DFT results

formula; space group; functional; photon energy at which the direct absorption coefficient reaches 1 μm⁻¹ [eV]; calculated energy difference ΔE (absorption onset minus band gap) [eV]; photon energy at which the direct absorption coefficient reaches 10 μm⁻¹ [eV]; α_dir(589 nm) [per μm]; ideal PCE at 0.5 μm absorber thickness (direct transitions only) [%]
PuY2K3O6; C2/m; r2SCAN shifted to the HSE06 gap; 3.08; 0.24; 4.07; 0.00; 4.3